Compound, Case, Functional, Remark, "Adsorption energy for molecular (undissociated) adsorption, negative if favourable [eV]"
pristine (100) surface of TiN, "bis(cyclopentadienyl)dimethylhafnium adsorbed, 1.16 nm² periodic slab model", optB88-vdW//r²SCAN+rVV10, not checked against measurements, -0.99